First-principles data

crystal; space group; system; method; remark; electron effective mass m* [mₑ]
Cd2N3Ta; C2/m; uniaxial strain ∥ [100]: +0.8%; GGA-PBEsol; doubtful; 0.67
CoH6KZn; P312; under 20 GPa pressure; r²SCAN; doubtful: the gap is so narrow that the bands may be inverted; 1.26
AuH6LiRb2; I4/mmm; uniaxial strain ∥ [100]: -0.5%; r²SCAN; doubtful: two programs disagree under PBEsol; 0.96
SnSi3S8; C2; -; GGA-PBEsol; -; 0.47